| Formula | Space group | System | Theory | Remark | Result |
|---|---|---|---|---|---|
| Hf3Zr2Ge3 | Cmcm | slab: large | RPBE | +1.45 eV and +1.43 eV on other faces | adsorption energy of H less that of OH by RPBE 0.81 eV |
| In2MoO6 | P4_2/mnm | - | HSE06 | - | theoretical band gap 2.40 eV |
| AgIn2I3 | Pnma | - | r2SCAN+rVV10 | - | formation energy -0.41 eV per atom |
| Ba2Hf7O16 | R-3 | - | HSE06 | - | theoretical least direct gap 5.93 eV; theoretical band gap with spin-orbit coupling 5.71 eV |
| Fe3In | Pm-3m | (110) facet | r2SCAN | - | work function 4.20 eV |
| Ba24Bi15O60(PO4) | R3m | - | r2SCAN | - | magnetic moment 0.00 μB per atom |
| WAl5 | P6_322 | (21-30) facet | r2SCAN | - | work function 4.20 eV |
| Sc3Si5 | P-62m | - | PBEsol | - | bulk modulus 108 GPa |
| ordered Hg0.25Zn0.75S | Pmn2_1 | - | r2SCAN+rVV10 | - | magnetic moment 0.00 μB per atom |
| BaMg2O3 | P-3m1 | - | r2SCAN | - | density 5.11 g/cm³; energy above competing phases 339 meV/atom; cohesive energy 4.90 eV/atom |
| GdCoGa2 | Cmmm | - | r2SCAN | - | density 8.10 g/cm³; energy above competing phases 49 meV/atom; cohesive energy 4.11 eV/atom; states at Fermi level 0.56 per eV per atom |
| Mn3Ni | P6_3/mmc | - | r2SCAN, by a search for non-collinear orders | - | net moment with spins free to turn 0.00 μB per formula unit |
| LaTiSbO6 | P312 | - | r2SCAN | - | bulk modulus 145 GPa |
| CuBe4Al | F-43m | - | r2SCAN | - | bulk modulus 132 GPa |
| Bi2Si2O7 | C2/m | (110) facet | r2SCAN | - | surface energy 0.63 J/m² |
| Rb2SiP2 | Ibam | - | HSE06 | - | formation energy -0.53 eV per atom |
| CaV4O8 | C2/m | - | r2SCAN+U | - | energy of a vacancy of O in a face 3.91 eV |
| Zr2Cu | C2/m | (20-1) facet | r2SCAN | - | work function 3.77 eV |
| MgHf4N5 | C2/m | - | r2SCAN | - | density 11.83 g/cm³; energy above competing phases 33 meV/atom; cohesive energy 6.97 eV/atom; states at Fermi level 0.22 per eV per atom |
| ZnMo2Re2S8 | Imm2 | - | G0W0 from r2SCAN, before the exciton | - | theoretical band gap by G0W0, before the exciton 1.80 eV |
| Sc2CrF9 | P-3m1 | - | r2SCAN | - | density 2.81 g/cm³; energy above competing phases 5 meV/atom; cohesive energy 5.49 eV/atom |
| silver(I) carbonate | P31c | (0001) facet | r2SCAN | - | surface energy 0.26 J/m² |
| ZrGeO4 | I41/a | start: r²SCAN | GW (G0W0 from r2SCAN) | - | theoretical band gap 6.38 eV |
| bismuth oxyselenide | I4/mmm | (001) facet | band alignment in G0W0 (on r2SCAN's bands) | about 0.6 eV more on a face of like energy | limiting margin for splitting neutral water by G0W0 at the most stable face -0.84 eV |